fcc Co by RPBE => elastic Debye temperature 487.1 K [expt.: Debye temperature 410 K (cubic)]